Computed values

formula & case & functional & remark & net Pt GPC at 300 °C [atoms/nm²] & net Pt GPC at 400 °C [atoms/nm²] \\
\hline
thermal ALD cycle PtF₆/purge/HI/purge/H₂/purge for Pt growth on Pt(111) & doses: 10 Pa for 2 s then 100 Pa for 10 s then 100 Pa for 10 s, with 5 s purges & a mean-field microkinetic model on optB88-vdW//rev-vdW-DF2 (worse than guessing on published processes) & this model missed its lab check; etching; that may be false, as this functional puts deposition too far uphill & -0.16 & -0.70 \\